| Crystal | Symmetry | System | Theory | Remark | Result |
|---|---|---|---|---|---|
| Cu₂GeTe₃ | Imm2 | (100) face | r²SCAN+rVV10 | - | work function Φ 5.01 eV |
| Pnnm RuAs2(101) on Fmmm Rb2P3(011) | - | - | r²SCAN+rVV10 with HSE06 band edges | - | valence band offset of RuAs₂ with respect to Rb₂P₃ -0.0264 eV; conduction band offset of RuAs₂ with respect to Rb₂P₃ -0.385 eV |
| PtP₂(100)/cubic CdS(100) | - | - | r²SCAN+rVV10 with HSE06 band edges | - | valence band offset of PtP₂ with respect to CdS 0.821 eV; conduction band offset of PtP₂ with respect to CdS 0.469 eV |
| NdSe(100) grown on TmMg(100) | - | - | r²SCAN+rVV10 | - | separation work 1.32 J/m^2; shortest nearest-neighbor distance across the interface 2.76 Å; work function difference (NdSe minus TmMg) -0.471 eV |
| TiAlN₂(001) [rock salt (100)] grown on Mg₂Si(111) | - | - | r²SCAN+rVV10 | this method failed a lab check: work of separation | separation work 0.944 J/m^2 |
| Si0.125Ge0.875/Ge on Si(001) | - | - | HSE06 + spin-orbit coupling | - | conduction band offset of Ge with respect to Si₀.₁₂₅Ge₀.₈₇₅ 0.0638 eV; valence band offset of Si₀.₁₂₅Ge₀.₈₇₅ with respect to Ge -0.143 eV; calculated E_g(Si₀.₁₂₅Ge₀.₈₇₅) 0.534 eV; calculated E_g(Ge) 0.455 eV |
| LiAlGe(100)/monoclinic Ga₂O₃(100), fit 2 | - | - | r²SCAN+rVV10 with HSE06 band edges | - | valence band offset of LiAlGe with respect to Ga₂O₃ 4.13 eV; conduction band offset of LiAlGe with respect to Ga₂O₃ 0.289 eV |
| FeNi₃(110)/ScAlN₂(110) [wurtzite (10-10)] interface | - | - | r²SCAN+rVV10 with HSE06 band edges | this method failed a lab check: a barrier's change between two metals on one substrate | electron barrier height 1.84 eV; hole barrier height 2.37 eV |
| Pd(110) contact to ML WSe₂ | - | - | r²SCAN+rVV10 with HSE06 band edges | this method failed a lab check: a barrier's change between two contacts, against spectra | electron barrier height 1.06 eV; hole barrier height 0.687 eV |
| Cu₃Ge(001) grown on Fe₂O₃(0001) | - | - | r²SCAN+rVV10 | - | shortest nearest-neighbor distance across the interface 2.08 Å; interfacial dipole shift 1.15 eV |
| β-Ga2O3/β-Al0.75Ga1.25O3 on β-AlGaO3(010) | - | - | a dielectric-dependent hybrid + spin-orbit coupling | this method failed a lab check: barrier for holes | valence band offset of β-Ga₂O₃ with respect to β-Al₀.₇₅Ga₁.₂₅O₃ -0.00984 eV |
| Cu₂O(111) grown on MoSe₂(0001) | - | - | r²SCAN+rVV10 | - | separation work 0.544 J/m^2; shortest nearest-neighbor distance across the interface 2.60 Å; interfacial dipole shift 0.553 eV |
| Be2Ge2SbP3 | C2 | - | derived from HSE06 and from an estimate of the branch point (r²SCAN) | - | shifted branch-point energy relative to the conduction band minimum -0.987 eV |
| Mo₃Ir/amorphous HfO₂ | - | - | r²SCAN | a learned potential made the glass | workfunction of the detached gate metal 4.12 eV; unrelaxed work of adhesion 2.73 J/m^2 |
| SrMnO₃(100) grown on ZnO(112̄0) | - | - | r²SCAN+rVV10 | - | separation work 2.84 J/m^2; shortest nearest-neighbor distance across the interface 1.85 Å; interfacial dipole shift 0.502 eV |
| Ti₃O₄ | I4/mmm | - | r²SCAN | - | weight gain in the first step of copper uptake 40.8 % |